Calculated properties

Mo$_2$CH [I4$_1$/amd]; PBEsol with the coupling to phonons; electronic specific heat coefficient γ: 7.61 mJ/(mol K²)
Lu$_2$RuZn [Fm-3m]; PBEsol with the coupling to phonons; electronic specific heat coefficient γ: 7.54 mJ/(mol K²)